| compound | space group | case | functional | remark | result |
|---|---|---|---|---|---|
| alpha-quartz SiO2 | P3221 | interstitial C, charge +1, spin 1/2, about C1 symmetry, nucleus: O with 2 Si at 1.58 to 1.63 Å, 3.67 Å from the atom with the most spin | DD-PBE0 on HSE06 geometries | a lower, rearranged state exists | isotropic hyperfine parameter a for ¹⁷O -13.6 MHz; ¹⁷O anisotropic HFCC A<sub>aniso</sub> (A∥ = A<sub>iso</sub> + 2A_aniso) -3.04 MHz; ¹⁷O NQCC -4.91 MHz; N↑ − N↓ in the atom's Voronoi cell 0.015 electrons |
| baddeleyite-type hafnium oxide | - | Sn-on-Hf substitution next to the O vacancy, charge +1, spin 1/2, on the O site with 3 Hf at a mean 2.08 Å, about C1 symmetry, nucleus: O with 3 Hf at 2.06 to 2.09 Å, 3.54 Å from the atom with the most spin | PBEsol on HSE06 geometries | this charge is never the stable one | isotropic hyperfine parameter a for ¹⁷O -6.25 MHz; ¹⁷O anisotropic HFCC A<sub>aniso</sub> (A∥ = A<sub>iso</sub> + 2A_aniso) -1.86 MHz; N↑ − N↓ in the atom's Voronoi cell 0.027 electrons |